- baddeleyite-type HfO2, vacancy–strontium complex (v_O–Sr_Hf), charge +1, spin 1/2, on the O site with 3 Hf at a mean 2.08 Å, about C1 symmetry, nucleus: Hf with 7 O at 2.05 to 2.19 Å, 2.06 Å from the atom with the most spin: r²SCAN on HSE06 geometries (remark: this charge is never the stable one; the isotropic part lacks core polarization) ¹⁷⁷Hf Fermi contact hyperfine interaction -24.6 MHz, axial part (A∥ − A_iso)/2 of the ¹⁷⁷Hf hyperfine tensor 0.58 MHz
- CH3OH* → CH2OH* + H* on Ru(0001) precovered with 1.3 cod nm⁻², 1.59 nm² cell, cod: 1,5-cyclooctadiene: r²SCAN+rVV10//rev-vdW-DF2 (remark: the same calculation in rev-vdW-DF2 missed its lab check on clean surfaces' barriers; the clean surface's cell may differ in width) difference in gas-referenced transition-state energy between the covered and clean surfaces (covered − clean) 0.31 eV
- uncovered (110) face of molybdenum, band of the antisymmetric deformation of CH3 bonded to three Mo (mixed with the umbrella of CH3 bonded to three Mo; the lower in wavenumber of 2 such; one mode per cell) at the reacting site before the step Me* → CH2* + H* (earlier: Me is adsorbed alone), 1.1 nm² surface cell: r²SCAN+rVV10 participation of the named motion in the band 75 %
- reaction H2O + Sc(OH)2(NHScF2(H2O))(H2O) → Sc(OH)2(NH2)(H2O) + ScF2(OH)(H2O) in water, undissociated species, c = 1 mol/L, pure H2O as implicit solvent only: PBE0-D3(BJ)/SMD//B3LYP-D4 (remark: checked against only a few measurements) reaction free energy at 25 °C -43.7 kJ/mol
- amorphous Ga-Zn-O with Ga:Zn = 2:1, Ga atom (neighbours O at 1.81, 1.83 and 1.96 Å; H at 1.68 Å; nearest metal Ga at 2.85 Å; 1.68 Å from the defect) at an O vacancy holding two H (charge +2; as one H on metal and a hydroxyl; the missing O was bonded to 2 Ga and 1 Zn; nearest metals Ga at 1.8 Å, Ga at 1.9 Å, Zn at 3.2 Å, Ga at 3.4 Å and Ga at 3.5 Å): r²SCAN (remark: not checked against measurements; a learned potential made the glass; without the cell's charged background, about 0.2 eV higher per unit of positive charge; with the core hole its sign may differ) ΔEB(Ga 1s, initial state) with respect to the pristine-film Ga average 0.69 eV, initial-state Ga 1s core-level binding energy shift relative to the same atom in the defect-free structure 1.05 eV
- the reaction 13/3 Al(CH3)3(g) + ZrF4(g) → ZrAl3(s) + 4/3 AlF3(g) + 13/2 C2H6(g): rev-vdW-DF2 (remark: this method missed its lab check, putting depositions too far uphill) electronic energy of reaction -4.63 eV, Gibbs reaction energy at 200 °C, all gases at 1 bar each -4.05 eV, Gibbs reaction energy at 300 °C, all gases at 1 bar each -4.03 eV, Gibbs reaction energy at 400 °C, all gases at 1 bar each -3.99 eV
- amorphous In-Ga oxide (In:Ga = 1:2), O atom (bonded to 1 In and 2 Ga; to 1 In and 3 Ga without the defect; 3.05 Å from the defect) at an O vacancy (charge +2; the missing O was bonded to 2 In and 1 Ga; nearest metals In at 2.2 Å, In at 2.3 Å, Ga at 2.8 Å, Ga at 3.3 Å and Ga at 3.5 Å): r²SCAN (remark: not checked against measurements; a learned potential made the glass; includes a lasting rearrangement of the glass; without the cell's charged background, about 0.2 eV higher per unit of positive charge; with the core hole its sign may differ) ΔEB(O 1s, initial state) with respect to the pristine-film O average -0.07 eV, initial-state O 1s core-level binding energy shift relative to the same atom in the defect-free structure -0.32 eV
- bare TiO2(110) in the rutile structure, ordered monolayer of the phosphonic acid C4H11O3P (R-PO(OH)2 → RPO3H* + H*, R = butyl, H* on a surface anion), coverage 2.61 molecules nm⁻², 1 per surface cell: rev-vdW-DF2 (remark: not checked against measurements; sensitive to the slab's thickness) ΔE_rxn per molecule (vs uncoated surface + gas, negative if favourable) -2.86 eV, reaction energy per unit area relative to the uncoated surface and gas-phase molecules (negative = favorable) -7.5 eV/nm²
- interstitial Cl in amorphous In-Zn oxide (In:Zn = 1:3), Fermi level at the conduction band minimum, against ½Cl2: HSE (remark: a learned potential made the glass; not checked against measurements) site-to-site variation (standard deviation) of ΔHf for the defect with charge -1 0.24 eV
- low-cristobalite SiO2(101) with 4.9 single silanol groups per square nanometre, reaction O-Fe(iPr-amd)* + HCOOH → O-Fe(O2CH)* + HiPr-amd (co-reactant's ligand exchange; following O-H* + Fe(iPr-amd)2 → O-Fe(iPr-amd)* + HiPr-amd; the grafted Fe is bonded to one O and one OH of the surface; iPr-amd = N,N'-diisopropylacetamidinato), 1.63 nm² supercell: r²SCAN+rVV10 ZPE(TS) − ZPE(adsorbed state) -0.01 eV, zero-point correction to ETS, with the separated reactants as the zero of energy 0.00 eV, ΔZPE_ads before reaction 0.01 eV, difference in zero-point energy between the separated products and the separated reactants (products minus reactants) 0.04 eV
- clean α-Al2O3(1-102) surface, surface Al atom (bonded to 5 O, and to Br of the adsorbate; 0.1 Å below the adsorbate-free surface's top heavy atom) beside reacted HBr (split into Br (on Al) and H (on O)), surface coverage 0.82 nm⁻²: r²SCAN ΔSCF on r²SCAN+rVV10 geometries (remark: its lab check passed, but had no case like this; other products may be lower) Al 2p3/2 binding energy shift relative to the substrate peak 0.04 eV, initial-state term of ΔEB(Al 2p3/2) relative to the substrate line 0.00 eV, Al 2p3/2 final-state shift vs. the substrate line 0.04 eV
- amorphous In-Ga-Zn oxide (In:Ga:Zn = 1:2:1), O atom (of a hydroxyl; neighbours Ga at 1.84 Å (which has 4 O), Zn at 2.11 Å (5 O); H at 0.989 Å; 0.99 Å from the defect) at an O vacancy holding two H (charge +2; as one H on metal and a hydroxyl; the missing O was bonded to 2 Ga and 1 Zn; nearest metals Ga at 1.7 Å, Zn at 2.1 Å, Ga at 2.9 Å, Ga at 3.1 Å and Zn at 3.3 Å): r²SCAN (remark: such values missed their lab check; a learned potential made the glass; includes a lasting rearrangement of the glass) oxygen-17 quadrupolar coupling C_Q 5.81 MHz, EFG asymmetry parameter η 0.75
- GaN, hydrogen–oxygen complex (H_i–O_N), spin magnetic moments of 1 and 0 μB in charge states +1 and 0, respectively, metastable in charge state +1: r²SCAN (remark: one charge is never the lowest (negative U); the pair isn't bound at some charges; this method missed its lab check) donor level (1+/0) above Ev 0.62 eV, donor level (1+/0) below Ec 1.74 eV
- clean Rh(111) single-crystal surface, ordered monolayer of the phosphonic acid C18H39O3P (R-PO(OH)2 → RPO3* + H2, R = octadecyl), coverage 4.6 molecules nm⁻², 2 per surface cell: optB88-vdW on rev-vdW-DF2 geometries (remark: not checked against measurements) ΔE_rxn per molecule (vs uncoated surface + gas, negative if favourable) -2.97 eV
- monoclinic ZrO2 (P21/c), vacancy–germanium complex (v_O–Ge_Zr), charge -1, spin 1/2, on the O site with 3 Zr at a mean 2.09 Å, about C1 symmetry, nucleus: O with 1 Ge at 1.88 Å and 2 Zr at 2.05 to 2.16 Å, 1.88 Å from the atom with the most spin: HSE integrated p spin density inside the atomic PAW sphere 0.021 electrons
- amorphous In-Ga-Zn oxide (In:Ga:Zn = 1:3:2), O atom (bonded to 2 Ga and 1 Zn; 3.43 Å from the defect) at an O vacancy holding one H (charge +1; as H on metal; the missing O was bonded to 2 In and 1 Ga; nearest metals In at 1.9 Å, In at 2.1 Å, Ga at 2.8 Å, Zn at 3.3 Å and Ga at 3.4 Å): r²SCAN (remark: such values missed their lab check; a learned potential made the glass) oxygen-17 quadrupolar coupling C_Q 5.56 MHz, EFG asymmetry parameter η 0.67
- reaction Ir(C2H4)2(Cp)* → Ir(C2H4)2* + (Cp)* on Ir(111) precovered with 5.6 CO per nm², supercell area of 1.61 nm²: RPBE//rev-vdW-DF2 (remark: any barrier to entering the layer is left out; DFT didn't follow the whole path) transition-state energy referenced to the vapour-phase reactant 2.14 eV
- amorphous Ga2O3, Ga atom (bonded to 4 O; to 5 O without the defect; 2.19 Å from the defect) at an O vacancy holding two H (charge 0; as two H on metals; the missing O was bonded to 3 Ga; nearest metals Ga at 1.9 Å, Ga at 2.2 Å, Ga at 2.6 Å, Ga at 2.7 Å and Ga at 2.9 Å): r²SCAN (remark: such values missed their lab check; a learned potential made the glass) quadrupole interaction constant C_Q of the ⁷¹Ga nucleus 28.3 MHz, EFG asymmetry parameter η 0.13
- the gas-phase dissociative electron attachment e⁻ + Hf(NMe2)3(NSi2H6) → Hf(NMe2)2(NSi2H6)⁻ + NMe2: ωB97M-V//ωB97X-D3(BJ) (remark: not checked against measurements) thermodynamic threshold (T = 0 K) 3.60 eV
- MFM capacitor at V = 0 (film: Pca21 Hf0.5Zr0.5O2 (111), both electrodes: Ru (0001)), 6 cation planes thick, ordered alloy, hcp Ru strained to fit the film, abrupt single-domain model, polarization counted from cubic fluorite, with V in place of all the outermost cations and 1/2 O added for each outermost cation at its top interface, polarized toward the top interface: r²SCAN+rVV10 (remark: not checked against measurements; sensitive to spin; the film became distorted at an interface) top-contact Schottky barrier for electrons minus that of the stoichiometric contact 0.61 eV
- GaAs, vacancy–zinc complex (v_Ga–Zn_Ga), spin-polarized, total moment 0 μB at charge state -2 and 1 μB at charge state -3: HSE (remark: the same atoms are lower as another defect; the spin is unsure; a lower electronic state was found; the pair isn't bound at some charges; one vibration describes it poorly; such barriers missed their lab check, and real ones can be far lower) classical electron capture barrier at charge -2 from the configuration coordinate diagram 0.03 eV
- pyridine adsorbate on a bare Ag(111) slab, intact molecule, surface coverage 0.87 nm^-2: rev-vdW-DF2 shortest interfacial N-Ag bond, adsorbate N to substrate Ag 2.40 Å
- aqueous oxidation of the Si-H bond of Si(OSiH3)(SiH3)2-H (a cluster model of silicon's native oxide) by H2O2 with F⁻, multi-step oxidation pathway, 3 extra explicit waters, 1 mol L⁻¹ pre-associated etchant: r²SCAN-D4/SMD//B3LYP-D4 (remark: this method missed its lab check) ΔG of the reactant complex vs. separated reactants (25 °C) 27.7 kJ/mol, Gibbs free energy of the first transition state (Si-O bond formation and 2 H transfers) relative to the separated reactants at 25 °C 44.0 kJ/mol, ΔG(separated reactants → intermediate adduct) at 25 °C 44.6 kJ/mol, ΔG(25 °C) for separated reactants → TS2 (Si–H and O–O cleavage with H–O formation and H transfer) 49.8 kJ/mol, Gibbs free energy of the product complex relative to the separated reactants at 25 °C -417.1 kJ/mol
- ZnO (space group P63mc) doped with 2.6×10²¹ cm⁻³ Ta (6.25% of the Zn sublattice), periodic array of neutral dopants, at the undoped r2SCAN lattice, second-lowest competing form, site symmetry m: r²SCAN (remark: not checked against measurements) energy relative to the lowest-energy form with site symmetry 1 0.68 eV, ⟨dNN⟩ around Ta 1.974 Å, distance from Ta to its closest neighboring atom 1.922 Å, d_max(Ta–NN) 2.031 Å, shift of Ta away from its nominal lattice site 0.39 Å, spin magnetic moment per dopant atom 1.24 μB
- uncovered (111) face of copper, C atom (bonded to 3 H and C; one of 3 alike) of intact adsorbed AsH2(tBu), surface coverage 1.14 nm⁻²: r²SCAN on r²SCAN+rVV10 geometries ground-state q_Bader(C) -0.03 e, spread of the C 1s initial-state shifts across like atoms (highest minus lowest) 0.19 eV
- near-interfacial V_O defect containing 2 added H atoms, a-HfO2 on a-SiO2, 1.2 angstroms inside the HfO2 (amorphous) from interface 1: HSE (remark: one site in one model; not checked against measurements) binding energy (positive if bound) relative to 2 separate atoms of interstitial H 3.8 Å into the amorphous HfO2, Fermi level at the CBM of amorphous HfO2 -1.21 eV
- step H2* + I* → HI* + H* on Si-terminated HfSi(210) with axes ordered b < c < a: rev-vdW-DF2 (remark: this method missed its lab check) activation energy relative to the separately adsorbed reactants 1.43 eV
- amorphous Ga-Zn-O with Ga:Zn = 1:2, Zn atom (bonded to 4 O; 2.93 Å from the defect) at interstitial H (charge -1; as H on metal; nearest metals Ga at 1.5 Å, Ga at 2.6 Å, Zn at 2.9 Å, Zn at 3.0 Å and Ga at 3.1 Å): r²SCAN (remark: such values missed their lab check; a learned potential made the glass; usually not the lowest form at this charge; includes a lasting rearrangement of the glass) ⁶⁷Zn NMR quadrupolar coupling parameter C_Q 25.7 MHz, EFG asymmetry parameter η 0.69
- Mo(C6H6)/MoSi2(110) (tetragonal phase, Mo/Si-terminated): rev-vdW-DF2 nearest-neighbour Mo_ads–Si_surf distance 2.37 Å, shortest adsorbate-surface Mo-Mo bond length 2.60 Å, longest molybdenum-carbon bond length in the adsorbate 2.33 Å, d_max(C-C) within the adsorbate 1.43 Å
- amorphous In-Ga-Zn oxide (In:Ga:Zn = 4:1:1), Ga atom (bonded to 4 O; 3.44 Å from the defect) at an O vacancy holding one H (charge -1; as H on metal; the missing O was bonded to 4 In; nearest metals In at 1.8 Å, In at 2.1 Å, In at 2.5 Å, In at 2.5 Å and Ga at 3.4 Å): LAK on r²SCAN geometries (remark: such values missed their lab check; a learned potential made the glass; it may ionize in a larger cell; metals trap two of the electrons, and in HSE06 such forms are almost never as stable as charge +1) quadrupole interaction constant C_Q of the ⁷¹Ga nucleus 10.7 MHz
- amorphous Ga-Zn-O with Ga:Zn = 5:1, O atom (bonded to 3 Ga; to 3 Ga and 1 Zn without the defect; 3.06 Å from the defect) at an O vacancy (charge 0; the missing O was bonded to 2 Ga and 1 Zn; nearest metals Ga at 1.3 Å, Zn at 1.8 Å, Ga at 2.4 Å, Ga at 2.9 Å and Zn at 3.5 Å): LAK on r²SCAN geometries (remark: such values missed their lab check; a learned potential made the glass) oxygen-17 quadrupolar coupling C_Q 3.53 MHz
- S_O near the interface of monolayer MoS2 capped with amorphous HfO2, 1.4 Å from interface 2 in a-HfO2, coordinated by 3 Hf: HSE06+D3(BJ) (remark: one site in one model) spin-only total magnetic moment of the supercell, charge state +6 0.00 μB, shortest bond length of the S atom, to O, charge state +6 1.472 Å, IAO partial charge on S (charge state +6) 1.42 e